CdSnSb2 (I-42d), type: NaFeO2
functional: the relaxation of a second structure type (r2SCAN)
change of volume to the α-NaFeO2-type form: -20.5 %
calculated change of the functional's gap to the α-NaFeO2-type form: 0.00 eV